{"compound": "zinc-blende ZnSe", "space_group": "F-43m", "system": "N on Se's site, charge -1", "method": "r2SCAN meta-GGA", "displacement of N from the lattice site [Å]": 0.00}